Task: estimate the HISS result for a near-interface O vacancy complexed with 2 H atoms at o-Hf0.5Zr0.5O2(100)/a-SiO2 (5.7 Å from interface 1 on the amorphous SiO2 side) (remark: one site in one model; shallow levels aren't counted; the passivant doesn't stay bonded at the defect; includes a wider rearrangement of the stack).
Answer: stable charge with the Fermi level at the VBM of orthorhombic Hf0.5Zr0.5O2 4 e and stable charge with the Fermi level at the CBM of orthorhombic Hf0.5Zr0.5O2 0.00 e